Au₆Hf₄CdMg₃ in Pm was studied in MS1 (remark: doubtful: the average over energy may be far from the value at the Fermi level itself, and can even change the other way), where its DOS near EF (about ±0.4 eV) equals 0.587 states/eV per atom.
Within PET-OMat-S (machine-learned potential), Mo₂TaTe₆ in C2/m (remark: doubtful: it includes the strain energy of another functional's geometry) is found to have a heat of formation of -0.24 eV per atom.
Within PBEsol+DMFT, Cr5Ge3C in P63/mcm (-3.6% uniaxial strain along [0001], other dimensions held) is found to have a maximum PM-phase persistent d-shell moment of 0.502 Bohr magnetons, a maximum instantaneous local moment of a d shell of 1.975 Bohr magnetons and a QP mass enhancement of 1.478.
Within r²SCAN, SrPt2PbGe in P4/nmm is found to have a ρ_calc of 11.34 g/cm3, a ⟨dNN⟩ of 2.726 Å, an a-axis length of 4.581 Å, a c-axis lattice parameter of 10.57 Å and a mean Pb-site bond distance (CN = 4) of 2.888 Å.
Within MACE-MPA-0 (machine-learned potential), Nb₂BaNa₂O₇ in I4/mmm is found to have a cell volume per atom of 14.0 Å^3/atom.
Within r²SCAN, BiTlTe in Pnma (remark: doubtful: it includes the strain energy of another functional's geometry) is found to have a heat of formation of -0.14 eV per atom.
Within r²SCAN, SnCdRb₂Te₄ in I-42m is found to have a hole effective mass (harmonic mean over directions) of 0.761 m_e, a VRH shear modulus G of 10.29 GPa, an E_VRH of 25.78 GPa, a C11 of 29.21 GPa and a C12 of 10.46 GPa.
Within r²SCAN, MgNi2Ga in P4/mmm is found to have a ρ_calc of 6.837 g/cm3 and a ⟨dNN⟩ of 2.508 Å.
Within r²SCAN, Rb₂Cs₂TeSe in C2/c (Imma-ordered) is found to have an a-axis length of 12.05 Å, a lattice parameter b of 16.94 Å, a c-axis lattice parameter of 8.510 Å, a ρ_calc of 3.476 g/cm3 and a ⟨dNN⟩ of 3.614 Å.
Hf2Ta6SiGe3 in C2 was studied in OFR2, where its heat of formation equals -0.44 eV per atom.
Within MACE-MPA-0 (machine-learned potential), VNbF₆ in I4/mmm (+2% isotropic strain within the (110) plane) is found to have an energy relative to the unstrained structure of 8.602 meV/atom and an average in-plane normal stress (+ tensile, − compressive) of 3.747 GPa.
SnAl₂ZnO₆ in R3 (R3-ordered, unlike-pair fraction 77%) was studied in HSE, where its computed electronic band gap equals 4.81 eV.
Within RPA@r2SCAN, PtNbSe₂Te₂ in P-3m1 is found to have a heat of formation of -0.45 eV per atom.
Within rMS-RPBEl, BaAs₃ in P2₁/c is found to have a photon energy at which the absorption coefficient reaches 10 μm⁻¹ of 1.628 eV, a spectral reflectance at 589 nm of 42.24 %, an index of refraction n for 589 nm light of 4.225, an optical constant k at λ = 589 nm of 1.399, an index of refraction n for 193 nm light of 1.276 and an optical constant k at λ = 193 nm of 2.312.
Within PET-MAD-S 1.6+D3(BJ) (machine-learned potential), InSe in C2/m is found to have a cell volume per atom of 26.9 Å^3/atom.
MnCuRbTe₂ in I-4m2 (+1.2% [001] uniaxial strain) was studied in PBEsol+DMFT, where its maximum PM-phase persistent d-shell moment equals 4.764 Bohr magnetons and its maximum instantaneous local moment of a d shell equals 4.790 Bohr magnetons.